DFT results

Compound & Space group & Method & Average volume per atom [Å³ per atom] \\
\hline
Cd₃STe₂ & Imm2 & WC & 30 \\
AlPt₇ & Fm3̄m & EAM (force field) & 15 \\